Simulation summary

Ag₂HfO₆S (space group Fm3̄m, No. 225), P = 7.5 GPa by HSE06 hybrid DFT → computed band gap 4.00 eV
MnFeGe (space group Pmmn), +1.6% biaxial strain in the (001) plane by HSE06 hybrid DFT → computed band gap 0.00 eV
BaCaMnO₄ (space group I4mm, No. 107), +1.5% axial strain in the [001] direction by r²SCANh → computed band gap 1.86 eV
KSbF6 (space group R-3) by HISS → computed band gap 9.12 eV
wurtzite ZnSe (space group P63mc), -2.25% uniaxial strain along [1-100], other dimensions held by HSE06 hybrid DFT → computed band gap 2.39 eV [measured: unstrained ZnSe (wurtzite, P63mc): band gap 2.8 eV]
CaAg6Pb2 (space group P4/mmm) by WC → computed band gap 0.00 eV
SeSr₅Te₄ (space group C2/m, No. 12) by TASK → computed band gap 3.13 eV
Ga₃InS₄ (space group R3m, No. 160) by r²SCAN+D4 → computed band gap 1.68 eV
AsO₈PSr₂Zn (space group R3m, No. 160) by mBJ → computed band gap 5.11 eV
Fe₂Ta₃Zr₂ (space group C2/m, No. 12), +2.4% biaxial strain in (001), no Poisson relaxation by DFT (PBEsol) → computed band gap 0.00 eV
Al₄As₄InP (space group R3m, No. 160) by DD-RSH-CAM → computed band gap 1.65 eV
lithium hexafluorostannate (space group P321, No. 150), ε_biax = +1% in the (101̄0) plane by GW (G0W0 from PBEsol) → computed band gap 9.61 eV
N₃Zn (space group P2₁/c, No. 14) by v2-sregTM → computed band gap 1.81 eV
Hf2CBi (space group P63/mmc) by HSE06 hybrid DFT → computed band gap 0.00 eV
BrI₃La₂O₄Sb₂ (space group I4mm, No. 107) by DSH → computed band gap 2.29 eV
C₁₈H₁₂N₂Se₂ (space group P1̄, No. 2) by rVV10 → computed band gap 0.00 eV